Simulation summary

Task: estimate the DFT-r2SCAN result for Ba2Rh12Si7 (P-6).
Answer: Ba 5p electron count per atom (filled states) 5.9, Ba 5p-band center vs. E$_{F}$ (occupied states) -12.79 eV, Rh 4d electron count per atom (filled states) 8.4, Rh 4d-band center vs. E$_{F}$ (occupied states) -2.76 eV, Si 3p electron count per atom (filled states) 2.7 and Si 3p-band center vs. E$_{F}$ (occupied states) -4.02 eV

Task: estimate the DFT-r2SCAN result for CdPtF$_{6}$ (R$\bar{3}$).
Answer: Cd 4d electron count per atom (filled states) 9.9, band center ε_4d − E$_{VBM}$ of occupied Cd states -6.01 eV, Pt 5d electron count per atom (filled states) 7.3, band center ε_5d − E$_{VBM}$ of occupied Pt states -3.09 eV, F 2p electron count per atom (filled states) 5.6 and band center ε_2p − E$_{VBM}$ of occupied F states -3.49 eV